Sr2CoN2 [I4/mmm] was studied in PBE, where its net spin moment equals 0.33 μB per atom. Within r2SCANh, SrY2Al2O7 [I4/mmm] is found to have a net spin moment of 0.00 μB per atom. Within r2SCAN+D3, La2SbI2 [R-3m] is found to have a net spin moment of 0.00 μB per atom. Within r2SCAN, Os3As2P4 [P2/m] is found to have a net spin moment of 0.00 μB per atom. RbCaRh4P4 [P4/mmm] was studied in r2SCAN, where its net spin moment equals 0.00 μB per atom. Within r2SCAN+D4, monoclinic GeAs is found to have a net spin moment of 0.00 μB per atom. Co6AlGe6 [P6/mmm] was studied in PBE, where its net spin moment equals 0.00 μB per atom. RbMnZrF7 [Cmcm] was studied in r2SCAN (remark: the magnetic order is undecided), where its net spin moment equals 0.00 μB per atom. Hf2BSe [P63/mmc] was studied in PBE, where its net spin moment equals 0.00 μB per atom. Within r2SCAN, GaCrSe2 [R-3m] (remark: the magnetic order is undecided) is found to have a net spin moment of 0.77 μB per atom. Within HSE06, NaCaLaF6 [P3] is found to have a net spin moment of 0.00 μB per atom. Sc3Pt4Si4 [Immm] was studied in PBEsol, where its net spin moment equals 0.00 μB per atom. SrAgAs [P-6m2] was studied in r2SCAN, where its net spin moment equals 0.00 μB per atom. Within r2SCAN, LuZn3 [Pnma] is found to have a net spin moment of 0.00 μB per atom. Cs3Cu2Br5 [P21/m] was studied in LDA, where its net spin moment equals 0.00 μB per atom. Within r2SCAN+U, YBO3 [Cmcm] is found to have a net spin moment of 0.00 μB per atom. Within r2SCAN, KBe4SbO7 [P63mc] is found to have a net spin moment of 0.00 μB per atom. Ba5Zn2Th2O11 [I4/mmm] was studied in r2SCAN, where its net spin moment equals 0.00 μB per atom. Cs2CaSi4 [Cmcm] was studied in r2SCAN, where its net spin moment equals 0.00 μB per atom. Within r2SCAN, RuOF2 [C2221] is found to have a net spin moment of 0.00 μB per atom. rhombohedral ZnIn2S4 was studied in PBE, where its net spin moment equals 0.00 μB per atom. Ni4AlSi [P-6m2] was studied in r2SCAN, where its net spin moment equals 0.00 μB per atom. Within r2SCAN+rVV10, Cs4BeP2 [R-3m] is found to have a net spin moment of 0.00 μB per atom. KMnGa2As [P4/mmm] was studied in r2SCAN, where its net spin moment equals 0.00 μB per atom.